First-principles data

[r2SCAN] trigonal RbSnInCl6 [P312, trigonal]: E_f = -1.51 eV atom⁻¹
[PET-MAD-S 1.6 (machine-learned potential)] Cd2Hg2Se2STe [Pm]: E_f = -0.48 eV atom⁻¹
[r2SCAN] monoclinic KNaHOCl [Pm, monoclinic]: E_f = -1.72 eV atom⁻¹
[vdW-DF3-opt2] HgS [P42/mnm]: E_f = -0.15 eV atom⁻¹ [experimental value: HgS (phase not stated): formation enthalpy = -58.2 kJ/mol, or -0.302 eV/atom (298 K)]
[SCAN] hexagonal VCoSi [P-62m, hexagonal] (remark: doubtful: it includes the strain energy of another functional's geometry): E_f = -0.54 eV atom⁻¹
[r2SCAN+SOC] In3Ga2N4As [R3m]: E_f = -0.15 eV atom⁻¹
[LDA] AlSiTe3 [P-31m]: E_f = -0.25 eV atom⁻¹
[r2SCAN+rVV10] CuV2Te4 [C2/m] (remark: doubtful: it includes the strain energy of another functional's geometry): E_f = -0.41 eV atom⁻¹
[AM05] tetragonal PtCdAgZn [P4mm, tetragonal]: E_f = -0.15 eV atom⁻¹
[r2SCAN] tetragonal FrCs2TaO4 [I-42m, tetragonal]: E_f = -2.38 eV atom⁻¹
[HSE06] orthorhombic Mg3Zr [Cmmm, orthorhombic] (remark: doubtful: it includes the strain energy of another functional's geometry): E_f = 0.08 eV atom⁻¹
[HSE06+D3(BJ)] monoclinic VSeCl [C2/m, monoclinic]: E_f = -1.09 eV atom⁻¹